{"compound": "Cu2MgO4", "space_group": "I41/a", "system": "Li on Mg's site, in equilibrium with the phases into which the crystal would decompose", "method": "r2SCAN with HSE06 band edges", "formation energy at the VBM for charge state +1 [eV]": 1.24, "formation energy at the VBM for charge state -1 [eV]": 2.78}
{"compound": "B2 VMn", "system": "(111) facet, terminated by V over Mn", "method": "r²SCAN", "work function φ [eV]": 3.42}